At the r²SCAN-D4/SMD//B3LYP-D4 level, the aqueous cleavage of the Si-O bond of SiF2-O in the ring SiF2O(SiH2O)2 (a cluster model of strained SiO2) by F⁻ (extra explicit waters: 3, etchant: 1 M, mechanism: associative) (remark: this method missed its lab check; the change with temperature is unreliable) shows a log10 of the Eyring rate constant per bond (s⁻¹) at 80 °C and 1 M etchant of 8.8.
At the r²SCAN-D4/SMD//B3LYP-D4 level, the aqueous cleavage of the Si-O bond of Si(OH)2F-OSi(OH)3 (a cluster model of SiO2) by HO2⁻ (keeping its O-O bond) (3 further explicit waters, etchant at 1 mol/L, associative path) (remark: this method missed its lab check; the change with temperature is unreliable) shows a log10 of the Eyring rate constant per bond (s⁻¹) at 80 °C and 1 M etchant of 4.8.
At the PBE0-D3(BJ)/SMD//B3LYP-D4 level, the aqueous cleavage of the Si-Si bond of SiH(OSiH3)(SiH3)-SiH3 (a cluster model of silicon's native oxide) by F⁻ (3 further explicit waters, etchant at 1 mol/L, associative path) (remark: this method missed its lab check; the change with temperature is unreliable; B3LYP-D4 and ωB97M-V disagree, so the saddle may be misplaced) shows a log10 of the Eyring rate constant per bond (s⁻¹) at 80 °C and 1 M etchant of 0.1.
According to PBE0-D3(BJ)/SMD//B3LYP-D4, the aqueous cleavage of the Ge-N bond of Ge(OH)3-NHGeH3 (a cluster model of germanium oxynitride) by acid hydrolysis with H3O⁺ (extra explicit waters: 3, etchant: 1 M, mechanism: associative) (remark: this method missed its lab check; the change with temperature is unreliable) has a log10 of the Eyring rate constant per bond (s⁻¹) at 80 °C and 1 M etchant of 6.3 and a log10 of the Eyring rate constant per bond (s⁻¹) at 160 °C and 1 M etchant of 5.8.
According to ωB97M-V/C-PCM//B3LYP-D4, the aqueous cleavage of the Ge-Sn bond of GeH2(OH)-SnH3 (a cluster model of GeSn) by OH⁻ (3 further explicit waters, etchant at 1 mol/L, direct path with no adduct) (remark: this method missed its lab check; the change with temperature is unreliable) has a log10 of the Eyring rate constant per bond (s⁻¹) at 80 °C and 1 M etchant of 0.5.
According to DLPNO-CCSD(T)/CBS//B3LYP-D4 plus ωB97M-V/SMD solvation, Si–O bond cleavage in SiF₃-OSiH₃ (a cluster model of SiO₂) by H₃PO₄ in aqueous solution (extra explicit waters: 3, etchant: 1 M, mechanism: associative) (remark: this method missed its lab check; the change with temperature is unreliable) has a log10 of the Eyring rate constant per bond (s⁻¹) at 80 °C and 1 M etchant of 1.2 and a log10 of the Eyring rate constant per bond (s⁻¹) at 160 °C and 1 M etchant of 1.3.
At the PBE0-D3(BJ)/SMD//B3LYP-D4 level, the attack of HF₂⁻, accompanied by NH₄⁺, that cleaves the Si–Ge bond of SiH₂(GeH₃)-GeH₃ (a molecular model of SiGe) in water (3 extra explicit H2O, [preassociated etchant] = 1 M, associative mechanism) (remark: this method missed its lab check; the change with temperature is unreliable; rough, as its top isn't a saddle; ωB97M-V's barriers for Ge and SiGe are far above those from measured etch rates) shows a log₁₀(k_TST/s⁻¹) per bond (80 °C, [preassociated etchant] = 1 M) of -2.4.
According to DLPNO-CCSD(T)/CBS//B3LYP-D4 plus ωB97M-V/SMD solvation, the aqueous cleavage of the Si-N bond of Si(NH2)3-NH2 (a cluster model of silicon nitride) by HF with HCl (3 further explicit waters, etchant at 1 mol/L, its parts already together, associative path) (remark: this method missed its lab check; the change with temperature is unreliable; ωB97M-V's Si-N barriers are far below those from measured etch rates) has a log₁₀(k_TST/s⁻¹) per bond (80 °C, [preassociated etchant] = 1 M) of 6.8.
According to r²SCAN-D4/SMD//B3LYP-D4, the aqueous cleavage of the Si-Si bond of Si(SiH3)(PH2)(OH)-SiH3 (a cluster model of silicon with phosphorus) by water (3 further explicit waters, in pure water, associative path) (remark: this method missed its lab check; the change with temperature is unreliable) has a log10 of the Eyring rate constant per bond (s⁻¹) in pure water at 80 °C of -4.0 and a log10 of the Eyring rate constant per bond (s⁻¹) in pure water at 160 °C of -2.5.
At the r²SCAN-D4/SMD//B3LYP-D4 level, the aqueous cleavage of the Sn-O bond of Sn(OH)3-OZn(OH)(H2O)2 (a cluster model of an oxide of In, Ga, Zn or Sn, such as IGZO or ITO) by acid hydrolysis with H3O⁺ (3 extra explicit H2O, [etchant] = 1 M, hydrolysis pathway) (remark: this method missed its lab check; the change with temperature is unreliable; the metal has fewer neighbors than in many solids, so may react far more easily than its film; the metal may hold too few waters; ωB97M-V's barriers on metals are below measured ones; forms with a further bridge, which can be much lower, were left out) shows a log10 of the Eyring rate constant per bond (s⁻¹) at 80 °C and 1 M etchant of 1.5 and a log10 of the Eyring rate constant per bond (s⁻¹) at 160 °C and 1 M etchant of 3.5.
At the LC-ωPBE-D3(BJ)/SMD//B3LYP-D4 level, the wet chemical oxidation of the Ga-P bond in GaP (cluster model Ga(OH)₂(H₂O)-PH₂) by aqueous Br₂ (stepwise oxidative pathway, 1 M etchant, 3 added explicit waters) (remark: this method missed its lab check; the change with temperature is unreliable; rough, as its top isn't a saddle; the metal has fewer neighbors than in many solids, so may react far more easily than its film; the metal may hold too few waters; ωB97M-V's barriers on metals are below measured ones) shows a log10 of the Eyring rate constant per bond (s⁻¹) at 80 °C and 1 M etchant of 9.9.
According to ωB97M-V/C-PCM//B3LYP-D4, Ge–S bond cleavage in GeH₂(OH)-SGeH₃ (a cluster model of GeS₂) by HF in aqueous solution (extra explicit waters: 3, etchant: 1 M, mechanism: associative) (remark: this method missed its lab check; the change with temperature is unreliable) has a log10 of the Eyring rate constant per bond (s⁻¹) at 80 °C and 1 M etchant of 0.4.
At the ωB97M-V/C-PCM//B3LYP-D4 level, In–As bond cleavage in InCl₂(H₂O)-AsH₂ (a cluster model of InAs) by HF in aqueous solution (explicit solvation by 3 further H2O, 1 mol dm⁻³ etchant, mechanism in which the metal first coordinates the new ligand) (remark: this method missed its lab check; the change with temperature is unreliable; the metal has fewer neighbors than in many solids, so may react far more easily than its film; the metal may hold too few waters; ωB97M-V's barriers on metals are below measured ones) shows a log10 of the Eyring rate constant per bond (s⁻¹) at 80 °C and 1 M etchant of -1.3.
At the ωB97M-V/C-PCM//B3LYP-D4 level, the hydrolytic scission of the Si–N linkage of Si(OSiH₃)(NH₂)₂-NHSiH₃, a molecular model of silicon oxynitride, facilitated by H₃PO₄ in aqueous medium (extra explicit waters: 3, etchant: 1 M, mechanism: associative) (remark: this method missed its lab check; the change with temperature is unreliable; probably overstates the barrier, as another protonated group would leave first; ωB97M-V's Si-N barriers are far below those from measured etch rates) shows a log10 of the Eyring rate constant per bond (s⁻¹) at 80 °C and 1 M etchant of -1.3 and a log10 of the Eyring rate constant per bond (s⁻¹) at 160 °C and 1 M etchant of 1.5.
According to LC-ωPBE-D3(BJ)/SMD//B3LYP-D4, the breaking of the Si–C bond in Si(OH)₃-CH₂CH₂SiH₃ (model cluster for SiC or SiCO) by aqueous HF (extra explicit waters: 3, etchant: 1 M, mechanism: associative) (remark: this method missed its lab check; the change with temperature is unreliable) has a log10 of the Eyring rate constant per bond (s⁻¹) at 80 °C and 1 M etchant of -13.4.
At the r²SCAN-D4/SMD//B3LYP-D4 level, the aqueous cleavage of the In-O bond of In(OH)2(H2O)-OZn(OH)(H2O)2 (a cluster model of an oxide of In, Ga, Zn or Sn, such as IGZO or ITO) by HF2⁻ (explicit solvation by 3 further H2O, 1 mol dm⁻³ etchant, mechanism in which the metal first coordinates the new ligand) (remark: this method missed its lab check; the change with temperature is unreliable; the metal has fewer neighbors than in many solids, so may react far more easily than its film; the metal may hold too few waters; ωB97M-V's barriers on metals are below measured ones; forms with a further bridge, which can be much lower, were left out) shows a log10 of the Eyring rate constant per bond (s⁻¹) at 80 °C and 1 M etchant of 8.0.
At the LC-ωPBE-D3(BJ)/SMD//B3LYP-D4 level, the aqueous cleavage of the Si-O bond of Si(CH3)3-OSiH3 (a cluster model of a low-k organosilicate) by NH3 (3 further explicit waters, etchant at 1 mol/L, associative path) (remark: this method missed its lab check; the change with temperature is unreliable) shows a log10 of the Eyring rate constant per bond (s⁻¹) at 80 °C and 1 M etchant of -5.2.
According to r²SCAN-D4/SMD//B3LYP-D4, the aqueous cleavage of the Si-H bond of Si-H on the dimer of a nine-atom cage cut from Si(100) and capped with H (a cluster model of silicon) by F⁻ (extra explicit waters: 3, etchant: 1 M, mechanism: associative) (remark: this method missed its lab check; the change with temperature is unreliable; B3LYP-D4 and ωB97M-V disagree, so the saddle may be misplaced; a lower path may exist) has a log10 of the Eyring rate constant per bond (s⁻¹) at 80 °C and 1 M etchant of -8.4.
At the DLPNO-CCSD(T)/CBS//B3LYP-D4 plus ωB97M-V/SMD solvation level, the aqueous cleavage of the Si-O bond of Si(OSiH3)3-OH (a cluster model of SiO2) by HF2⁻ (3 further explicit waters, etchant at 1 mol/L, associative path) (remark: this method missed its lab check; the change with temperature is unreliable) shows a log10 of the Eyring rate constant per bond (s⁻¹) at 80 °C and 1 M etchant of 2.2.
At the DLPNO-CCSD(T)/CBS//B3LYP-D4 plus ωB97M-V/SMD solvation level, the aqueous cleavage of the Si-Si bond of SiH(OSiH3)(SiH3)-SiH3 (a cluster model of silicon's native oxide) by HF (extra explicit waters: 3, etchant: 1 M, mechanism: associative) (remark: this method missed its lab check; the change with temperature is unreliable) shows a log10 of the Eyring rate constant per bond (s⁻¹) at 80 °C and 1 M etchant of -4.1.
According to r²SCAN-D4/SMD//B3LYP-D4, Si–Si scission by HF₂⁻(aq) at SiH-Si in the Si(100) cluster model (dimer backbond, H-terminated Si9 cage) (explicit solvation by 3 extra waters, 1 molar etchant, direct channel, not via an adduct) (remark: this method missed its lab check; the change with temperature is unreliable; a lower path may exist) has a log10 of the Eyring rate constant per bond (s⁻¹) at 80 °C and 1 M etchant of -5.1.
At the PBE0-D3(BJ)/SMD//B3LYP-D4 level, the aqueous oxidation of the Si-Ge bond of SiH2(GeH3)-GeH3 (a cluster model of SiGe) by H2SO5 (3 further explicit waters, etchant at 1 mol/L, its parts already together, one-step oxidation) (remark: this method missed its lab check; the change with temperature is unreliable; ωB97M-V's barriers for Ge and SiGe are far above those from measured etch rates) shows a log₁₀(k_TST/s⁻¹) per bond (80 °C, [preassociated etchant] = 1 M) of -5.4 and a log₁₀(k_TST/s⁻¹) per bond (130 °C, [preassociated etchant] = 1 M) of -4.2.
At the PBE0-D3(BJ)/SMD//B3LYP-D4 level, the H₃PO₄-aided attack of water that breaks the Ge–Ge bond of the Ge cluster model Ge(GeH₃)(OH)₂-GeH₃ in the aqueous phase (explicit solvation by 3 extra waters, 1 molar etchant, direct channel, not via an adduct) (remark: this method missed its lab check; the change with temperature is unreliable; ωB97M-V's barriers for Ge and SiGe are far above those from measured etch rates) shows a log10 of the Eyring rate constant per bond (s⁻¹) at 80 °C and 1 M etchant of -8.4 and a log10 of the Eyring rate constant per bond (s⁻¹) at 160 °C and 1 M etchant of -6.4.
According to LC-ωPBE-D3(BJ)/SMD//B3LYP-D4, Si–O bond scission in Si(OH)₃-OSi(OH)₃, a molecular model of SiO₂, via acidic hydrolysis with H₃O⁺ in water (1 further explicit water, etchant at 1 mol/L, associative path) (remark: this method missed its lab check; the change with temperature is unreliable; with so few waters the separated reactants lie too high, so the etchant seems too reactive) has a log10 of the Eyring rate constant per bond (s⁻¹) at 80 °C and 1 M etchant of -1.1 and a log10 of the Eyring rate constant per bond (s⁻¹) at 160 °C and 1 M etchant of 0.0.
According to PBE0-D3(BJ)/SMD//B3LYP-D4, the aqueous Si(OSiH₃)(OH)₂-OH + HF + H₃O⁺ reaction (Si–O cleavage, SiO₂ cluster model) (3 extra explicit H2O, [preassociated etchant] = 1 M, associative mechanism) (remark: this method missed its lab check; the change with temperature is unreliable) has a log₁₀(k_TST/s⁻¹) per bond (80 °C, [preassociated etchant] = 1 M) of 1.1.
According to PBE0-D3(BJ)/SMD//B3LYP-D4, Si–O bond scission in aqueous Si(OSiH₃)(OH)F-OSiH₃, a molecular model of SiO₂, by H2O with the aid of H₃PO₄ (extra explicit waters: 3, etchant: 1 M, mechanism: associative) (remark: this method missed its lab check; the change with temperature is unreliable) has a log10 of the Eyring rate constant per bond (s⁻¹) at 80 °C and 1 M etchant of 1.5 and a log10 of the Eyring rate constant per bond (s⁻¹) at 160 °C and 1 M etchant of 1.5.
At the LC-ωPBE-D3(BJ)/SMD//B3LYP-D4 level, Ge–O bond cleavage in Ge(OH)₃-OSi(OH)₃ (a cluster model of SiGe oxide) by aqueous HF₂⁻ (extra explicit waters: 3, etchant: 1 M, mechanism: associative) (remark: this method missed its lab check; the change with temperature is unreliable) shows a log10 of the Eyring rate constant per bond (s⁻¹) at 80 °C and 1 M etchant of 6.8.
According to LC-ωPBE-D3(BJ)/SMD//B3LYP-D4, Si–O bond scission in Si(OH)₃-OSiH₃, a molecular model of SiO₂, via acidic hydrolysis with H₃O⁺ in water (no further explicit waters, etchant at 1 mol/L, associative path) (remark: this method missed its lab check; the change with temperature is unreliable; with so few waters the separated reactants lie too high, so the etchant seems too reactive) has a log10 of the Eyring rate constant per bond (s⁻¹) at 80 °C and 1 M etchant of 0.4 and a log10 of the Eyring rate constant per bond (s⁻¹) at 160 °C and 1 M etchant of 1.7.
According to r²SCAN-D4/SMD//B3LYP-D4, hydrolysis of the Ge–Si bond in the SiGe cluster model GeH₂(SiH₃)-SiH₃ by H2O in aqueous solution (direct reaction in pure water with 3 more waters included explicitly, no intermediate adduct) (remark: this method missed its lab check; the change with temperature is unreliable; ωB97M-V's barriers for Ge and SiGe are far above those from measured etch rates) has a log10 of the Eyring rate constant per bond (s⁻¹) in pure water at 80 °C of -17.4 and a log10 of the Eyring rate constant per bond (s⁻¹) in pure water at 160 °C of -13.0.
According to LC-ωPBE-D3(BJ)/SMD//B3LYP-D4, the aqueous cleavage of the Hf-N bond of Hf(NH2)3-NHHf(NH2)3 (a cluster model of a nitrogen-rich nitride of Hf) by acid hydrolysis with H3O⁺ (3 extra explicit H2O, [etchant] = 1 M, hydrolysis pathway) (remark: this method missed its lab check; the change with temperature is unreliable; the metal has fewer neighbors than in many solids, so may react far more easily than its film; the metal may hold too few waters; ωB97M-V's barriers on metals are below measured ones; forms with a further bridge, which can be much lower, were left out) has a log10 of the Eyring rate constant per bond (s⁻¹) at 80 °C and 1 M etchant of 7.7 and a log10 of the Eyring rate constant per bond (s⁻¹) at 160 °C and 1 M etchant of 9.0.
According to PBE0-D3(BJ)/SMD//B3LYP-D4, Si–O bond cleavage in Si(OH)₂F-OSi(OH)₃ (a cluster model of SiO₂) by aqueous NH₂OH attacking through its O atom (extra explicit waters: 3, etchant: 1 M, mechanism: associative) (remark: this method missed its lab check; the change with temperature is unreliable) has a log10 of the Eyring rate constant per bond (s⁻¹) at 80 °C and 1 M etchant of 0.3.
At the ωB97M-V/C-PCM//B3LYP-D4 level, the attack of NH₃(aq) that breaks the Si–N bond of Si(NHSiH₃)₂F-NHSiH₃ (a cluster representing silicon nitride) (extra explicit waters: 3, etchant: 1 M, mechanism: associative) (remark: this method missed its lab check; the change with temperature is unreliable; ωB97M-V's Si-N barriers are far below those from measured etch rates) shows a log10 of the Eyring rate constant per bond (s⁻¹) at 80 °C and 1 M etchant of -0.6.